Calculated properties

SrLaO2(O2) (Cm); r²SCAN+rVV10; calculated band gap E_g: 0.23 eV
Hf5Zn3 (P4/mmm); r²SCAN+rVV10; density ρ: 12.00 g cm⁻³; signed distance to the hull of all other phases (positive above): 2 meV per atom; cohesive energy E_c: 5.02 eV/atom; density of states at the Fermi level: 0.57 per eV per atom